Q: What does HSE06 on r2SCAN geometries give for an O atom (neighbours In at 2.10 Å (which has 4 O), In at 2.15 Å (5 O), In at 2.18 Å (5 O), Zn at 2.38 Å (5 O); 2.52 Å from the defect) at interstitial H (charge 0; as H on metal; nearest metals Zn at 1.8 Å, In at 2.1 Å, In at 2.7 Å, Ga at 3.2 Å and In at 3.5 Å) in a-InGaZnO4 model prepared by cooling at 270 K/ps (remark: a learned potential made the glass; the structure isn't a minimum in HSE06; this form is never the stable one in HSE06)?
A: The ¹⁷O a_iso is -17.3 MHz, the principal ¹⁷O hyperfine coupling constant of smallest magnitude is 6.3 MHz, the ¹⁷O hyperfine coupling Ayy (intermediate-magnitude principal value) is 6.7 MHz and the ¹⁷O hyperfine principal value (largest in magnitude) is -64.8 MHz.

Task: estimate the HSE06 on r2SCAN geometries result for an O atom (neighbours Ga at 1.85 Å (which has 3 O), Ga at 1.89 Å (5 O), Ga at 1.99 Å (5 O); 5.03 Å from the defect) at an O vacancy holding two H (charge +1; as one H on metal and a hydroxyl; the missing O was bonded to 3 Ga; nearest metals Ga at 2.0 Å, Ga at 2.2 Å, Ga at 2.6 Å, Ga at 2.7 Å and Ga at 2.9 Å) in amorphous Ga2O3 (remark: not checked against measurements; a learned potential made the glass; this form is never the stable one in HSE06).
Answer: ¹⁷O a_iso -65.5 MHz, principal ¹⁷O hyperfine coupling constant of smallest magnitude -55.3 MHz, ¹⁷O hyperfine coupling Ayy (intermediate-magnitude principal value) -56.3 MHz and ¹⁷O hyperfine principal value (largest in magnitude) -84.8 MHz

Q: What does LAK on r2SCAN geometries give for an O atom (neighbours Ga at 1.85 Å (which has 3 O), In at 2.09 Å (4 O), In at 2.10 Å (6 O); 2.98 Å from the defect) at an O vacancy (charge +1; the missing O was bonded to 1 In, 1 Ga and 1 Zn; nearest metals Ga at 1.9 Å, Zn at 2.1 Å, Zn at 2.6 Å, In at 3.0 Å and Ga at 3.7 Å) in amorphous In-Ga-Zn oxide (In:Ga:Zn = 2:1:2) (remark: not checked against measurements; a learned potential made the glass; this form is never the stable one in HSE06)?
A: The ¹⁷O a_iso is -63.3 MHz, the principal ¹⁷O hyperfine coupling constant of smallest magnitude is -52.3 MHz, the ¹⁷O hyperfine coupling Ayy (intermediate-magnitude principal value) is -52.6 MHz and the ¹⁷O hyperfine principal value (largest in magnitude) is -85.1 MHz.

Task: estimate the HSE06 on r2SCAN geometries result for an O atom (neighbours Ga at 1.82 Å (which has 4 O), Zn at 1.89 Å (4 O), Zn at 1.92 Å (3 O); 2.69 Å from the defect) at interstitial H (charge 0; as H on metal; nearest metals Zn at 1.6 Å, Zn at 2.1 Å, Zn at 2.8 Å, Zn at 3.2 Å and In at 3.3 Å) in amorphous multicomponent oxide with In, Ga and Zn cations in a mole ratio of 1:1:2 (remark: a learned potential made the glass; the structure isn't a minimum in HSE06; this form is never the stable one in HSE06).
Answer: ¹⁷O a_iso -43.5 MHz, principal ¹⁷O hyperfine coupling constant of smallest magnitude -31.2 MHz, ¹⁷O hyperfine coupling Ayy (intermediate-magnitude principal value) -31.3 MHz and ¹⁷O hyperfine principal value (largest in magnitude) -68.1 MHz

Task: estimate the LAK on r2SCAN geometries result for an O atom (neighbours Ga at 1.86 Å (which has 4 O), Ga at 1.89 Å (5 O), Ga at 1.89 Å (4 O); H at 2.23 Å; 2.23 Å from the defect) at interstitial H (charge 0; as H on metal; nearest metals Ga at 2.1 Å, Ga at 2.1 Å, Ga at 2.6 Å, Ga at 3.0 Å and Ga at 3.1 Å) in a-InGaO (In:Ga = 1:5) (remark: a learned potential made the glass; this form is never the stable one in HSE06).
Answer: ¹⁷O a_iso -37.1 MHz, principal ¹⁷O hyperfine coupling constant of smallest magnitude -23.0 MHz, ¹⁷O hyperfine coupling Ayy (intermediate-magnitude principal value) -23.2 MHz and ¹⁷O hyperfine principal value (largest in magnitude) -65.2 MHz

Task: estimate the HSE06 on r2SCAN geometries result for an O atom (neighbours Ga at 1.83 Å (which has 4 O), Ga at 1.94 Å (4 O), Zn at 2.05 Å (4 O); 2.64 Å from the defect) at an O vacancy (charge +1; the missing O was bonded to 2 Ga and 1 Zn; nearest metals Ga at 1.6 Å, Ga at 1.8 Å, Zn at 2.5 Å, Ga at 3.0 Å and Zn at 3.3 Å) in a-GaZnO (Ga:Zn = 1:1) (remark: not checked against measurements; a learned potential made the glass; this form is never the stable one in HSE06).
Answer: ¹⁷O a_iso -91.0 MHz, principal ¹⁷O hyperfine coupling constant of smallest magnitude -68.0 MHz, ¹⁷O hyperfine coupling Ayy (intermediate-magnitude principal value) -68.0 MHz and ¹⁷O hyperfine principal value (largest in magnitude) -137 MHz

Q: What does r²SCAN give for an O atom (neighbours Zn at 1.90 Å (which has 3 O), Zn at 2.01 Å (4 O), In at 2.11 Å (4 O), In at 2.33 Å (6 O); 2.67 Å from the defect) at an O vacancy (charge +1; the missing O was bonded to 2 In and 2 Zn; nearest metals In at 2.1 Å, Zn at 2.2 Å, In at 2.3 Å, Zn at 2.5 Å and Zn at 3.5 Å) in amorphous multicomponent oxide with In, Ga and Zn cations in a mole ratio of 2:1:1 (remark: not checked against measurements; a learned potential made the glass; it may ionize in a larger cell; this form is never the stable one in HSE06)?
A: The ¹⁷O a_iso is -77.0 MHz, the principal ¹⁷O hyperfine coupling constant of smallest magnitude is -67.0 MHz, the ¹⁷O hyperfine coupling Ayy (intermediate-magnitude principal value) is -67.0 MHz and the ¹⁷O hyperfine principal value (largest in magnitude) is -96.0 MHz.

Q: What does HSE06 on r2SCAN geometries give for an O atom (neighbours Ga at 1.87 Å (which has 4 O), Zn at 2.13 Å (4 O), In at 2.20 Å (5 O), In at 2.26 Å (4 O); 2.77 Å from the defect) at an O vacancy (charge +1; the missing O was bonded to 2 In and 1 Zn; nearest metals In at 2.1 Å, In at 2.3 Å, Zn at 2.3 Å, In at 3.0 Å and In at 3.2 Å) in amorphous multicomponent oxide with In, Ga and Zn cations in a mole ratio of 2:1:3 (remark: not checked against measurements; a learned potential made the glass; this form is never the stable one in HSE06)?
A: The ¹⁷O a_iso is -63.5 MHz, the principal ¹⁷O hyperfine coupling constant of smallest magnitude is -53.0 MHz, the ¹⁷O hyperfine coupling Ayy (intermediate-magnitude principal value) is -53.3 MHz and the ¹⁷O hyperfine principal value (largest in magnitude) is -84.1 MHz.